Simulation summary

C dangling bond (backed by three C, a C on a Si site of the top layer) with added S near the interface of SiO2 on the polar faces of 4H-SiC (model 4), 1.1 Å into the 4H-SiC from interface 1, the Si face, (0001), of 4H-SiC against SiO2
functional: DFT-HSE06
remark: one site in one model; its depth differs with its charge; this method missed its lab check
isotropic part of the 33S hyperfine tensor at the atom with the largest spin, charge state 0: 18.2 MHz